[r2SCAN+rVV10] amorphous SiO2 surface bearing 4.1 OH groups per nm², reaction O-H* + WF6 → O-WF5* + HF at a full inhibitor layer of (dimethylamino)trimethylsilane (bound by SiMe3(NMe2) + H* → SiC3H9* + C2H7N; 2.8 per nm²), A = 1.45 nm² per cell (remark: one patch of a glass that a learned potential made; the slab has a lower form): H–F distance of the forming or breaking bond in the activated complex = 1.08 Å, W–O distance of the forming or breaking bond in the activated complex = 2.03 Å, O–H distance of the forming or breaking bond in the activated complex = 1.28 Å, W–F distance of the forming or breaking bond in the activated complex = 2.22 Å